| compound | case | functional | remark | result |
|---|---|---|---|---|
| hydroxylated anatase TiO2(001), with 4.7 terminal OH per nm² | Zn atom (in C2H5Zn; bonded to C, and to 2 O of the surface) of the adsorbed product of the step O-H* + ZnEt2 → O-ZnEt* + C2H6, coverage 0.78 per nm² | r²SCAN+rVV10 | the real surface's full reconstruction is left out; the product may have lower forms | internuclear distance of the zinc-carbon bond 1.93 Å; minimum Zn–O bond distance to the substrate 1.90 Å; Zn-O bond length to surface (max) 2.12 Å; height along the surface normal, measured from the adsorbate-free slab's topmost heavy atom 1.1 Å |
| pristine RuAl (110) facet | Zn atom (in C2H5Zn; bonded to C, and to 2 Ru of the surface) of reacted ZnEt2 (split into C2H5Zn (on Ru) and C2H5 (on Ru)), areal coverage of 1.00 per square nanometer | r²SCAN+rVV10 | other products may be lower | internuclear distance of the zinc-carbon bond 1.96 Å; minimum Zn–Ru bond distance to the substrate 2.50 Å; Zn-Ru bond length to surface (max) 2.56 Å; height along the surface normal, measured from the adsorbate-free slab's topmost heavy atom 2.0 Å |
| (111)-oriented CoSi$_{2}$ with a bare surface ending in the atomic planes Si, Co, Si | Zn atom (in CH3Zn; bonded to C, and to Co of the surface) of reacted ZnMe2 (split into CH3Zn (on Co) and CH3 (on Si)), areal coverage of 0.91 per square nanometer | r²SCAN+rVV10 | other products may be lower | internuclear distance of the zinc-carbon bond 1.93 Å; distance from adsorbate Zn to the bonded surface Co atom 2.36 Å; height along the surface normal, measured from the adsorbate-free slab's topmost heavy atom 1.8 Å |
| InGaZnO$_{4}$ (amorphous, bare surface) | Zn atom (in C2H5Zn; bonded to C, and to 2 O of the surface) of reacted ZnEt2 (split into C2H5Zn (on O) and C2H5 (on In)), areal coverage of 0.86 per square nanometer | r²SCAN+rVV10 | one small patch, and a learned potential made the glass; other products may be lower | internuclear distance of the zinc-carbon bond 1.94 Å; distance from adsorbate Zn to the bonded surface O atom 2.00 Å; height along the surface normal, measured from the adsorbate-free slab's topmost heavy atom -0.5 Å |